## MgMnTeSe in Pmm2
WC results
remark: doubtful: it includes the strain energy of another functional's geometry
ΔE_mix vs. P-4m2 MgMnTe2 and P-4m2 MgMnSe2: 15.38 meV/atom